First-principles data

## intermediate formed during Ga–N scission of the GaN model cluster GaCl2(H2O)-NHGa(OH)2(H2O) by aqueous HF, 3 further explicit waters, etchant at 1 mol/L, a path on which the metal first binds the new group; at this point: with the bond whole and a new group other than water on the metal
B3LYP-D4/C-PCM results
internuclear distance of the scissile Ga–N bond to the leaving group: 1.951 angstrom
new Ga–F bond length: 1.829 angstrom
angle between the newly bound group and the leaving group at the reaction center: 109 deg